Simulation summary

| Compound | Space group | Method | Result |
|---|---|---|---|
| VNiGe | P6_3mc | GGA-PBEsol | cell length a 4.028 Å; unit cell dimension c 5.305 Å |
| MgIrZn | I4mm | r²SCAN | cell length a 3.153 Å; unit cell dimension c 8.951 Å; crystallographic density Dx 10.52 g/cm^3; mean nearest-neighbour (NN) spacing 2.617 Å; shortest interatomic distance d_min 2.578 Å |